Computed values

According to r2SCAN+rVV10, a freestanding (-111)-oriented monoclinic ZrO2 (P21/c) thin film with a thickness of 6 cation layers (with 2 H2O taken up on each face, doped with 1 Ti for Zr per 44 Å² cell, dopants in the middle layers) (remark: not checked against measurements; sensitive to the arrangement of H) has an absolute change on doping in the vacuum-level difference between the two faces of 0.07 eV. According to r2SCAN+rVV10, a substrate-free ZrO2 film 6 cation layers thick, cut parallel to the (101) plane of the tetragonal P42/nmc crystal (indexed on a 3.6 × 3.6 × 5.2 Å cell, with 2 H2O taken up on each face, doped with 1 Si for Zr per 45 Å² cell, dopants in the middle layers) (remark: not checked against measurements; sensitive to the arrangement of H) has an absolute change on doping in the vacuum-level difference between the two faces of 0.00 eV.